Calculated properties

Within DFT-PBEsol, Pd3Zr (space group Pm-3m) (on the lattice of TiPd3) is found to have a density of states within about 0.2 eV of the Fermi level of 0.286 states/eV per atom, a mean Fermi velocity of 3.177 10⁵ m/s, a Drude plasma energy (mean over directions) of 2.790 eV and a resistivity times mean free path, ρλ (mean over directions) of 37.74 10⁻¹⁶ Ω m². TiYF6 (space group Fm-3m) was studied in DFT (r2SCAN) (remark: doubtful: the run may have ended in a false, metastable or unconverged electronic or spin state), where its density of states within about 0.2 eV of the Fermi level equals 0.930 states/eV per atom. NiRu2W (space group P4/mmm) (+1% uniaxial strain along [001]) was studied in hybrid DFT (HSE06), where its density of states within about 0.2 eV of the Fermi level equals 0.337 states/eV per atom, its mean Fermi velocity equals 7.170 10⁵ m/s, its energy relative to the unstrained cell equals 1.181 meV/atom and its uniaxial stress, positive in tension equals 2.867 GPa. Within DFT (r2SCAN), FeCr3Mo2 (space group R-3m) (+3% uniaxial strain along [11-20], other dimensions held) is found to have a density of states within about 0.2 eV of the Fermi level of 1.430 states/eV per atom, an energy relative to the unstrained cell of 14.23 meV/atom and a uniaxial stress, positive in tension of 11.59 GPa. CoWTa2 (space group Fm-3m) was studied in DFT (r2SCAN), where its density of states within about 0.2 eV of the Fermi level equals 0.515 states/eV per atom, its mean Fermi velocity equals 4.105 10⁵ m/s, its spin polarisation near the Fermi level equals 57.96 % and its largest spin moment on one atom equals 1.447 μB. NbZrHfTe6 (space group P3m1) (-1.6% biaxial strain in the (0001) plane) was studied in HSE03, where its density of states within about 0.2 eV of the Fermi level equals 0.392 states/eV per atom. Within optB88-vdW, Hf2Ge (space group I4/mcm) (+0.5% uniaxial strain along [110]) is found to have a density of states within about 0.2 eV of the Fermi level of 0.352 states/eV per atom, an energy relative to the unstrained cell of 0.315 meV/atom and a uniaxial stress, positive in tension of 1.016 GPa. MoNbZr2N4 (space group Pmm2) was studied in WC, where its density of states within about 0.2 eV of the Fermi level equals 0.449 states/eV per atom. AgNiY2 (space group Amm2) was studied in SOGGA, where its density of states within about 0.2 eV of the Fermi level equals 0.674 states/eV per atom and its mean Fermi velocity equals 4.065 10⁵ m/s. Within optB86b-vdW, InMgSrLa (space group F-43m) is found to have a density of states within about 0.2 eV of the Fermi level of 0.701 states/eV per atom and a mean Fermi velocity of 3.115 10⁵ m/s. CuPdScMg (space group F-43m) was studied in HSE12s, where its density of states within about 0.2 eV of the Fermi level equals 0.551 states/eV per atom and its mean Fermi velocity equals 6.685 10⁵ m/s. Within hybrid DFT (HSE06), AuLaSb2 (space group P4/nmm) is found to have a density of states within about 0.2 eV of the Fermi level of 0.194 states/eV per atom. W4VRu (space group P4/mmm) was studied in DFT (LDA), where its density of states within about 0.2 eV of the Fermi level equals 0.933 states/eV per atom. Within hybrid DFT (HSE06), CrB-type yttrium monosilicide (+0.8% uniaxial strain along [100]) is found to have a density of states within about 0.2 eV of the Fermi level of 0.420 states/eV per atom, a mean Fermi velocity of 5.493 10⁵ m/s, an energy relative to the unstrained cell of 0.577 meV/atom and a uniaxial stress, positive in tension of 1.091 GPa. iron monotelluride (FeTe) (space group P63/mmc) was studied in optB86b-vdW, where its density of states within about 0.2 eV of the Fermi level equals 0.951 states/eV per atom, its mean Fermi velocity equals 2.909 10⁵ m/s, its spin polarisation near the Fermi level equals -19.53 % and its largest spin moment on one atom equals 1.640 μB. Experimentally, FeTe (P4/nmm) has an ordered moment of 2 μB (for Fe, approximate, slightly off-stoichiometric). AlCu2Pt (space group I-4m2) (on the lattice of PtNi2Al) was studied in DFT-PBEsol, where its density of states within about 0.2 eV of the Fermi level equals 0.341 states/eV per atom and its mean Fermi velocity equals 7.883 10⁵ m/s. V5Sc (space group Cmmm) was studied in revTPSS, where its density of states within about 0.2 eV of the Fermi level equals 1.560 states/eV per atom. VS2 (space group P63mc) was studied in HSE06+D3(BJ) (remark: not the ground state; doubtful), where its density of states within about 0.2 eV of the Fermi level equals 0.515 states/eV per atom. ordered In0.5Ga0.5As (space group Pmm2) was studied in DFT-PBEsol, where its density of states within about 0.2 eV of the Fermi level equals 0.362 states/eV per atom. Within SOGGA, BiSn2SbS5 (space group R3m) is found to have a density of states within about 0.2 eV of the Fermi level of 0.115 states/eV per atom. ordered YAs0.75Sb0.25 (space group Cmmm) was studied in DFT-PBEsol, where its density of states within about 0.2 eV of the Fermi level equals 0.124 states/eV per atom, its shear modulus (Hill average) equals 48.45 GPa, its Young's modulus (Hill average) equals 120.3 GPa, its Poisson's ratio (Hill average) equals 0.241, its longitudinal speed of sound in a polycrystal equals 4.931 km/s and its transverse speed of sound in a polycrystal equals 2.879 km/s. AgAl2BaSi (space group I4mm) was studied in DFT-PBEsol, where its density of states within about 0.2 eV of the Fermi level equals 0.299 states/eV per atom, its shear modulus (Hill average) equals 39.90 GPa, its Young's modulus (Hill average) equals 99.91 GPa, its elastic constant C11 equals 99.23 GPa, its elastic constant C12 equals 52.41 GPa and its elastic constant C13 equals 49.14 GPa. NiTaGe (space group P-6m2) was studied in WC, where its density of states within about 0.2 eV of the Fermi level equals 0.661 states/eV per atom and its mean Fermi velocity equals 2.242 10⁵ m/s. Within WC, Hf2ZrB6 (space group P6/mmm) is found to have a density of states within about 0.2 eV of the Fermi level of 0.096 states/eV per atom. Ta2ZrC (space group P63/mmc) (on the lattice of ZrW2C) was studied in r2SCAN+SOC, where its density of states within about 0.2 eV of the Fermi level equals 0.772 states/eV per atom. Within AM05, tetrapalladium sulfide (Pd4S) (space group P-421c) (+1.2% uniaxial strain along [100]) is found to have a density of states within about 0.2 eV of the Fermi level of 0.537 states/eV per atom. Ru2SrGe2 (space group I4/mmm) was studied in hybrid DFT (HSE06), where its density of states within about 0.2 eV of the Fermi level equals 0.149 states/eV per atom. AuAsTe4 (space group C2/m) (-1.5% uniaxial strain along [100]) was studied in WC, where its density of states within about 0.2 eV of the Fermi level equals 0.482 states/eV per atom, its energy relative to the unstrained cell equals 0.740 meV/atom and its uniaxial stress, positive in tension equals -0.623 GPa. Within HISS+SOC, η-Sn4Au (space group Ccce) (+0.8% biaxial strain in the (010) plane) is found to have a density of states within about 0.2 eV of the Fermi level of 0.376 states/eV per atom, an energy relative to the unstrained cell of 0.845 meV/atom and a mean in-plane stress, positive in tension of 0.734 GPa. Within hybrid DFT (HSE06), Sc2ZnSb (space group Amm2) (on the lattice of Y2ZnSb) is found to have a density of states within about 0.2 eV of the Fermi level of 0.591 states/eV per atom and a mean Fermi velocity of 3.847 10⁵ m/s. Mo4W3Ta (space group Pmmm) (on the lattice of TaNb3Mo4) was studied in WC, where its density of states within about 0.2 eV of the Fermi level equals 0.542 states/eV per atom. AlAuNi2 (space group P4/mmm) (on the lattice of Ni2AuGa) was studied in DFT (r2SCAN) (remark: doubtful: the average over energy may be far from the value at the Fermi level itself, and can even change the other way), where its density of states within about 0.2 eV of the Fermi level equals 0.370 states/eV per atom.